Simulation summary

Q: What does DFT-r2SCAN give for the Si-B pair (Si<sub>Al</sub>–B<sub>Al</sub>) in wurtzite AlN (space group No. 186) (charge -1, C1 symmetry, atom: the defect's Si, with 4 N as neighbours)?
A: The single-atom (Einstein) wavenumber (stiffest axis, with all other atoms held) is 630 cm-1, the single-atom (Einstein) wavenumber (middle axis, with all other atoms held) is 537 cm-1 and the single-atom (Einstein) wavenumber (softest axis, with all other atoms held) is 525 cm-1.

Task: estimate the DFT-r2SCAN result for the N-Mg pair (N<sub>C</sub>–Mg<sub>C</sub>) in cubic diamond (C) (charge -1, C3v symmetry, atom: the defect's N, with 3 C and 1 Mg as neighbours).
Answer: single-atom (Einstein) wavenumber (stiffest axis, with all other atoms held) 953 cm-1, single-atom (Einstein) wavenumber (middle axis, with all other atoms held) 918 cm-1 and single-atom (Einstein) wavenumber (softest axis, with all other atoms held) 909 cm-1